{"formula": "Tl2InGaI4", "sg": "P2/m", "xc": "r2SCAN+rVV10", "splitting of the top two valence bands [eV]": 0.51}
{"formula": "C14H10N2Se", "sg": "C2/c", "xc": "r2SCAN+rVV10", "conduction-band effective mass at 6° from the c axis [m_0]": 4.3, "effective electron mass at 6° to the a* axis [m_0]": 17, "conduction-band effective mass along b [m_0]": 30}